Calculated properties

La4 Mg3 Pd1 (space group P4/mmm) by r2SCAN → principal component of the electric field gradient at the palladium site -4.35 ×10²¹ V/m², (V_xx − V_yy)/V_zz at the Pd site 0.00, Pd quadrupolar coupling constant C_Q (absolute value) 69.4 MHz, frequency of the uppermost Pd NQR line 20.8 MHz
In6 Mg2 Sn1 (space group P-1) by r2SCAN → principal component of the electric field gradient at the magnesium site 0.58 ×10²¹ V/m², (V_xx − V_yy)/V_zz at the Mg site 0.85, Mg quadrupolar coupling constant C_Q (absolute value) 2.77 MHz, frequency of the uppermost Mg NQR line 0.751 MHz, principal component of the electric field gradient at the tin site -12.7 ×10²¹ V/m², (V_xx − V_yy)/V_zz at the Sn site 0.47
tetragonal yttrium oxyfluoride by r2SCAN → principal component of the electric field gradient at the yttrium site 3.88 ×10²¹ V/m², (V_xx − V_yy)/V_zz at the Y site 0.00, principal component of the electric field gradient at the oxygen site 0.28 ×10²¹ V/m², (V_xx − V_yy)/V_zz at the O site 0.00, O quadrupolar coupling constant C_Q (absolute value) 0.175 MHz, frequency of the uppermost O NQR line 0.053 MHz
Cr1 Ni2 Se4 (space group P-1) by r2SCAN → principal component of the electric field gradient at the nickel site 3.97 ×10²¹ V/m², (V_xx − V_yy)/V_zz at the Ni site 0.13, Ni quadrupolar coupling constant C_Q (absolute value) 15.5 MHz, frequency of the uppermost Ni NQR line 7.80 MHz, principal component of the electric field gradient at the chromium site -0.96 ×10²¹ V/m², (V_xx − V_yy)/V_zz at the Cr site 0.48
B15 Ba1 K7 Lu2 O30 (space group R32) by r2SCAN → principal component of the electric field gradient at the barium site -28.9 ×10²¹ V/m², (V_xx − V_yy)/V_zz at the Ba site 0.00, Ba quadrupolar coupling constant C_Q (absolute value) 165 MHz, frequency of the uppermost Ba NQR line 82.4 MHz, principal component of the electric field gradient at the lutetium site -6.28 ×10²¹ V/m², (V_xx − V_yy)/V_zz at the Lu site 0.00
iron(II) iodide (space group C2/m) by r2SCAN+U+rVV10 → principal component of the electric field gradient at the iron site 18.2 ×10²¹ V/m², (V_xx − V_yy)/V_zz at the Fe site 0.07, principal component of the electric field gradient at the iodine site -7.54 ×10²¹ V/m², (V_xx − V_yy)/V_zz at the I site 0.81, I quadrupolar coupling constant C_Q (absolute value) 125 MHz, frequency of the uppermost I NQR line 34.2 MHz
Ga1 Mg3 Zn3 (space group C2/m) by r2SCAN → principal component of the electric field gradient at the gallium site 6.90 ×10²¹ V/m², (V_xx − V_yy)/V_zz at the Ga site 0.37, Ga quadrupolar coupling constant C_Q (absolute value) 28.5 MHz, frequency of the uppermost Ga NQR line 14.6 MHz
Ge1 Ni1 O6 Sc2 (space group R3) by r2SCAN+U → principal component of the electric field gradient at the nickel site -0.022 ×10²¹ V/m², (V_xx − V_yy)/V_zz at the Ni site 0.00, Ni quadrupolar coupling constant C_Q (absolute value) 0.087 MHz, frequency of the uppermost Ni NQR line 0.043 MHz, principal component of the electric field gradient at the germanium site 0.72 ×10²¹ V/m², (V_xx − V_yy)/V_zz at the Ge site 0.00
Ti5Te (space group P-62m) by r2SCAN → principal component of the electric field gradient at the tellurium site -7.68 ×10²¹ V/m², (V_xx − V_yy)/V_zz at the Te site 0.00
skutterudite rhodium triarsenide by r2SCAN → principal component of the electric field gradient at the rhodium site -2.41 ×10²¹ V/m², (V_xx − V_yy)/V_zz at the Rh site 0.00, principal component of the electric field gradient at the arsenic site -14.1 ×10²¹ V/m², (V_xx − V_yy)/V_zz at the As site 0.64, As quadrupolar coupling constant C_Q (absolute value) 106 MHz, frequency of the uppermost As NQR line 56.5 MHz
Al3 Ti1 Zr2 (space group P6_3/mmc) by r2SCAN → principal component of the electric field gradient at the zirconium site 3.05 ×10²¹ V/m², (V_xx − V_yy)/V_zz at the Zr site 0.00, Zr quadrupolar coupling constant C_Q (absolute value) 13.0 MHz, frequency of the uppermost Zr NQR line 3.89 MHz, principal component of the electric field gradient at the titanium site 3.45 ×10²¹ V/m², (V_xx − V_yy)/V_zz at the Ti site 0.00
As3 Pt1 Te4 Y8 (space group R-3m) by r2SCAN+rVV10 → principal component of the electric field gradient at the arsenic site -1.18 ×10²¹ V/m², (V_xx − V_yy)/V_zz at the As site 0.35, As quadrupolar coupling constant C_Q (absolute value) 8.87 MHz, frequency of the uppermost As NQR line 4.52 MHz
F6 Mg1 Na2 Ni1 (space group P2_1/c) by r2SCAN+U → principal component of the electric field gradient at the sodium site -0.61 ×10²¹ V/m², (V_xx − V_yy)/V_zz at the Na site 0.31, Na quadrupolar coupling constant C_Q (absolute value) 1.53 MHz, frequency of the uppermost Na NQR line 0.777 MHz, principal component of the electric field gradient at the magnesium site -0.127 ×10²¹ V/m², (V_xx − V_yy)/V_zz at the Mg site 0.87
Mn6 Sn6 Zr1 (space group P6/mmm) by r2SCAN → principal component of the electric field gradient at the zirconium site 1.01 ×10²¹ V/m², (V_xx − V_yy)/V_zz at the Zr site 0.00, Zr quadrupolar coupling constant C_Q (absolute value) 4.28 MHz, frequency of the uppermost Zr NQR line 1.28 MHz, principal component of the electric field gradient at the manganese site -3.35 ×10²¹ V/m², (V_xx − V_yy)/V_zz at the Mn site 0.32
B2 Cr1 Fe1 (space group Pmc2_1) by r2SCAN → principal component of the electric field gradient at the chromium site -1.36 ×10²¹ V/m², (V_xx − V_yy)/V_zz at the Cr site 0.74, Cr quadrupolar coupling constant C_Q (absolute value) 4.95 MHz, frequency of the uppermost Cr NQR line 2.69 MHz, principal component of the electric field gradient at the iron site 2.43 ×10²¹ V/m², (V_xx − V_yy)/V_zz at the Fe site 0.30
Y2MnCo3 (space group P63/mmc) by r2SCAN → principal component of the electric field gradient at the cobalt site 1.04 ×10²¹ V/m², (V_xx − V_yy)/V_zz at the Co site 0.72, Co quadrupolar coupling constant C_Q (absolute value) 10.5 MHz, frequency of the uppermost Co NQR line 2.13 MHz
Rb3Br2Cl (space group Immm) by r2SCAN+rVV10 → principal component of the electric field gradient at the bromine site 0.51 ×10²¹ V/m², (V_xx − V_yy)/V_zz at the Br site 0.29, Br quadrupolar coupling constant C_Q (absolute value) 3.80 MHz, frequency of the uppermost Br NQR line 1.93 MHz, principal component of the electric field gradient at the chlorine site -0.42 ×10²¹ V/m², (V_xx − V_yy)/V_zz at the Cl site 0.66
Ag3 La1 Zn2 (space group Cmcm) by r2SCAN → principal component of the electric field gradient at the lanthanum site 5.42 ×10²¹ V/m², (V_xx − V_yy)/V_zz at the La site 0.61, La quadrupolar coupling constant C_Q (absolute value) 27.0 MHz, frequency of the uppermost La NQR line 5.57 MHz, principal component of the electric field gradient at the zinc site -1.54 ×10²¹ V/m², (V_xx − V_yy)/V_zz at the Zn site 0.10
Cs3LaPm2S6 (space group C2/m) by r2SCAN+rVV10 → principal component of the electric field gradient at the lanthanum site 6.52 ×10²¹ V/m², (V_xx − V_yy)/V_zz at the La site 0.02, La quadrupolar coupling constant C_Q (absolute value) 32.5 MHz, frequency of the uppermost La NQR line 6.96 MHz
Ag1 Mn4 Ti5 (space group P4/mmm) by r2SCAN → principal component of the electric field gradient at the silver site -6.27 ×10²¹ V/m², (V_xx − V_yy)/V_zz at the Ag site 0.00
In1 N1 Ti3 (space group C2/m) by r2SCAN → principal component of the electric field gradient at the indium site 9.29 ×10²¹ V/m², (V_xx − V_yy)/V_zz at the In site 0.83, In quadrupolar coupling constant C_Q (absolute value) 173 MHz, frequency of the uppermost In NQR line 27.3 MHz, principal component of the electric field gradient at the nitrogen site 0.31 ×10²¹ V/m², (V_xx − V_yy)/V_zz at the N site 0.64
Sc4FePd3 (space group P4/mmm) by r2SCAN → principal component of the electric field gradient at the iron site 0.76 ×10²¹ V/m², (V_xx − V_yy)/V_zz at the Fe site 0.00
Al1 Fe3 Sc2 (space group P6_3/mmc) by r2SCAN → principal component of the electric field gradient at the aluminum site -0.97 ×10²¹ V/m², (V_xx − V_yy)/V_zz at the Al site 0.00, Al quadrupolar coupling constant C_Q (absolute value) 3.44 MHz, frequency of the uppermost Al NQR line 1.03 MHz
Li3CuO2 (space group Ibam) by r2SCAN → principal component of the electric field gradient at the copper site -9.72 ×10²¹ V/m², (V_xx − V_yy)/V_zz at the Cu site 0.78, Cu quadrupolar coupling constant C_Q (absolute value) 51.7 MHz, frequency of the uppermost Cu NQR line 28.4 MHz, principal component of the electric field gradient at the oxygen site 4.86 ×10²¹ V/m², (V_xx − V_yy)/V_zz at the O site 0.15
Cr1 Cu1 Se3 Sr1 (space group Cmcm) by r2SCAN → principal component of the electric field gradient at the strontium site 0.78 ×10²¹ V/m², (V_xx − V_yy)/V_zz at the Sr site 0.93, Sr quadrupolar coupling constant C_Q (absolute value) 5.74 MHz, frequency of the uppermost Sr NQR line 0.886 MHz, principal component of the electric field gradient at the copper site 1.08 ×10²¹ V/m², (V_xx − V_yy)/V_zz at the Cu site 0.11
Ba3 Ru2 Sn7 (space group Cmmm) by r2SCAN → principal component of the electric field gradient at the ruthenium site 2.51 ×10²¹ V/m², (V_xx − V_yy)/V_zz at the Ru site 0.16, Ru quadrupolar coupling constant C_Q (absolute value) 27.9 MHz, frequency of the uppermost Ru NQR line 8.34 MHz
C1 Cr1 Fe1 Sc2 Si2 (space group Cm) by r2SCAN → principal component of the electric field gradient at the chromium site -3.42 ×10²¹ V/m², (V_xx − V_yy)/V_zz at the Cr site 0.23, Cr quadrupolar coupling constant C_Q (absolute value) 12.4 MHz, frequency of the uppermost Cr NQR line 6.26 MHz, principal component of the electric field gradient at the iron site -3.33 ×10²¹ V/m², (V_xx − V_yy)/V_zz at the Fe site 0.22
NiPd2Pt (space group P4mm) by r2SCAN → principal component of the electric field gradient at the nickel site 1.95 ×10²¹ V/m², (V_xx − V_yy)/V_zz at the Ni site 0.00, Ni quadrupolar coupling constant C_Q (absolute value) 7.66 MHz, frequency of the uppermost Ni NQR line 3.83 MHz
gillespite-type BaCrSi4O10 by r2SCAN+U → principal component of the electric field gradient at the barium site -1.85 ×10²¹ V/m², (V_xx − V_yy)/V_zz at the Ba site 0.00, Ba quadrupolar coupling constant C_Q (absolute value) 10.6 MHz, frequency of the uppermost Ba NQR line 5.28 MHz, principal component of the electric field gradient at the chromium site 6.81 ×10²¹ V/m², (V_xx − V_yy)/V_zz at the Cr site 0.00
In4 Mg1 Sn1 (space group C2/c) by r2SCAN → principal component of the electric field gradient at the magnesium site -0.42 ×10²¹ V/m², (V_xx − V_yy)/V_zz at the Mg site 0.97, Mg quadrupolar coupling constant C_Q (absolute value) 2.02 MHz, frequency of the uppermost Mg NQR line 0.538 MHz, principal component of the electric field gradient at the tin site -9.25 ×10²¹ V/m², (V_xx − V_yy)/V_zz at the Sn site 0.43
Ir2CuSn4 (space group R-3m) by r2SCAN → principal component of the electric field gradient at the copper site -7.75 ×10²¹ V/m², (V_xx − V_yy)/V_zz at the Cu site 0.00, Cu quadrupolar coupling constant C_Q (absolute value) 41.2 MHz, frequency of the uppermost Cu NQR line 20.6 MHz
Ba2 S6 Tl3 U1 (space group C2/m) by r2SCAN+rVV10 → principal component of the electric field gradient at the barium site 7.23 ×10²¹ V/m², (V_xx − V_yy)/V_zz at the Ba site 0.35, Ba quadrupolar coupling constant C_Q (absolute value) 41.2 MHz, frequency of the uppermost Ba NQR line 21.0 MHz